Calculated properties

Mn3Al10 (space group P63/mmc), Ni substituting for Al (12-fold site), 1 in 20 / HSE06 / electronic DOS in a window of about ±0.4 eV centered on the Fermi energy: 0.355 states/eV per atom / spin polarisation of the electronic states near the Fermi level: -7.33 % / M_tot per cell: 18.72 Bohr magnetons / highest spin moment of any atom: 3.479 Bohr magnetons